{"formula": "4H-silicon carbide", "sg": "No. 186", "case": "Cl_{C}-H_{i} pair, 4H polytype, charge 0, on the C site with 4 Si at 1.88 to 1.90 Å, atom: Si with 3 C at 1.85 Å and 3 Si at 2.48 to 2.50 Å, 2.6 Å from the defect", "xc": "r2SCAN", "Bader charge of Si (ground state) [e]": 1.96, "change in the Bader charge of Si (from the perfect crystal) [e]": -0.78}
{"formula": "Si(111) surface with each topmost Si atom capped by one CH3", "case": "surface Si atom (bonded to C and 3 Si; 1.9 Å below the surface's top heavy atom; one of 9 alike)", "xc": "r²SCAN on r²SCAN+rVV10 geometries", "Bader charge of Si (ground state) [e]": 0.80, "Bader charge of Si (with the core hole, counting its charge) [e]": -0.75}
{"formula": "beta-silicon nitride", "case": "C_{Si}-P_{Si} pair, charge state -3", "xc": "r2SCAN", "Bader charge of Si (one atom 3.9 Å from the defect's centre) [e]": 3.07, "Bader charge of N (one atom 4.0 Å from the defect's centre) [e]": -2.23, "Bader charge of Si (one atom 4.8 Å from the defect's centre) [e]": 3.07, "Bader charge of Si (one atom 5.0 Å from the defect's centre) [e]": 3.08}
{"formula": "α-quartz silicon dioxide", "sg": "No. 154", "case": "F_{i} center, charge state -1", "xc": "r2SCAN", "Bader charge of Si (one atom 1.7 Å from the defect's centre) [e]": 3.26, "Bader charge of O (mean over 2 atoms 2.3 Å from the defect's centre) [e]": -1.60, "Bader charge of O (one atom 2.4 Å from the defect's centre) [e]": -1.61, "Bader charge of O (mean over 2 atoms 2.6 Å from the defect's centre) [e]": -1.61, "Bader charge of O (one atom 2.7 Å from the defect's centre) [e]": -1.61, "Bader charge of O (one atom 2.8 Å from the defect's centre) [e]": -1.61}
{"formula": "clean C54 TiSi2(001) surface", "case": "surface Si atom (bonded to 2 Si and 3 Ti, and to O of the adsorbate; 0.2 Å below the adsorbate-free surface's top heavy atom) beside reacted O3 (split into 3 × O (on Si and Ti)), adsorbate coverage of 0.64 per nm²", "xc": "r²SCAN on r²SCAN+rVV10 geometries", "remark": "the thin slab distorts; the surface is metastable, as it has a lower form; other products may be lower", "Bader charge of Si (ground state) [e]": 0.30, "Bader charge of Si (with the core hole, counting its charge) [e]": -0.37}
{"formula": "(111)-oriented CoSi2 with a bare surface ending in the atomic planes Si, Co, Si", "case": "surface Si atom (bonded to 3 Co and 3 Si, and to C of the adsorbate; level with the adsorbate-free surface's top heavy atom) beside intact adsorbed CH3, adsorbate coverage of 0.91 per nm²", "xc": "r²SCAN on r²SCAN+rVV10 geometries", "Bader charge of Si (ground state) [e]": 1.08, "Bader charge of Si (with the core hole, counting its charge) [e]": 0.02}
{"formula": "clean (010)-oriented NiSi surface (Pnma convention, b shorter than a and c)", "case": "surface Si atom (bonded to 4 Ni and Si, and to O of the adsorbate; level with the adsorbate-free surface's top heavy atom) beside intact adsorbed H2O, adsorbate coverage of 0.89 per nm²", "xc": "r²SCAN on r²SCAN+rVV10 geometries", "remark": "the thin slab distorts; the surface is metastable, as it has a lower form", "Bader charge of Si (ground state) [e]": 0.71, "Bader charge of Si (with the core hole, counting its charge) [e]": -0.01}